DFT results

Q: What does HSE06 give for Ag8Cd in I4/mmm?
A: The volume per atom is 18 Å³ per atom.

Q: What does PET-MAD-S 1.6 (machine-learned potential) give for La2W in I4/mmm?
A: The volume per atom is 28 Å³ per atom.